Simulation summary

Compound, Space group, Functional, Result
Li₄Co₃Mn(PO₄)₄, "Pm, monoclinic", r²SCAN+U, net magnetization 0.081 T
Cs₃Rb₂NpF₉, "P-3m1, trigonal", r²SCAN+U, net magnetization 0.092 T
Mn₂TiSn, "P4/mmm, tetragonal", DFT (r2SCAN), net magnetization 0.89 T; spin polarization at the Fermi level -33 %
LiSrPuBr₆, "P-31c, trigonal", r²SCAN+U, net magnetization 0.19 T
CrFeRh2, I-4m2, DFT (r2SCAN), net magnetization 0.21 T; spin polarization at the Fermi level 18 %
CoNi₂Rh, "Ama2, orthorhombic", DFT (r2SCAN), net magnetization 1.16 T; spin polarization at the Fermi level -71 %
Sc₅Ga₂, "Ibam, orthorhombic", DFT (r2SCAN), net magnetization 0.19 T; spin polarization at the Fermi level 26 %
Cs3Np3ZrS8, R-3m, r²SCAN+rVV10, net magnetization 0.30 T
Nb2MnCo9, P4/mmm, DFT (r2SCAN), net magnetization 1.07 T; spin polarization at the Fermi level -70 %
CrFe2Ni5, I4/mmm, DFT (r2SCAN), net magnetization 0.72 T; spin polarization at the Fermi level -77 %
Sr₂IrPt₃As₄, "P-4m2, tetragonal", DFT (r2SCAN), net magnetization 0.027 T; spin polarization at the Fermi level -5 %
Ca₂NiAtO₆, "P2₁/c, monoclinic", r²SCAN+U, net magnetization 0.094 T; spin polarization at the Fermi level -34 %
A15 Nb3Ge, Pm-3n, DFT (r2SCAN), net magnetization 0.087 T; spin polarization at the Fermi level -9 %
Cs2Gd2Bi2S, I4/mmm, r²SCAN+rVV10, net magnetization 0.59 T; spin polarization at the Fermi level 85 %
CdCrF₆, "R-3, rhombohedral", r²SCAN+U, net magnetization 0.22 T
Cd₂Mn₃O₈, "C2/m, monoclinic", r²SCAN+U, net magnetization 0.72 T
Hf₂Fe₃Co, "R-3m, rhombohedral", DFT (r2SCAN), net magnetization 0.96 T; spin polarization at the Fermi level -21 %
Co3Ni2Ga3, Pm, DFT (r2SCAN), net magnetization 0.65 T; spin polarization at the Fermi level -30 %
CoCrSe₄, "C2/m, monoclinic", r²SCAN+rVV10, net magnetization 0.25 T; spin polarization at the Fermi level 3 %
EuMn2As2, P-3m1, DFT (r2SCAN), net magnetization 0.73 T; spin polarization at the Fermi level 80 %
CrCoNiRh, "Pmmm, orthorhombic", DFT (r2SCAN), net magnetization 0.061 T; spin polarization at the Fermi level 86 %
Na₂CePaTe₄, "P2/m, monoclinic", r²SCAN+rVV10, net magnetization 0.13 T; spin polarization at the Fermi level 97 %
VCr₇, "I4/mmm, tetragonal", DFT (r2SCAN), net magnetization 0.020 T; spin polarization at the Fermi level -43 %
La₆CoPt₂Br₃, "C2/m, monoclinic", r²SCAN+rVV10, net magnetization 0.015 T; spin polarization at the Fermi level 0.0 %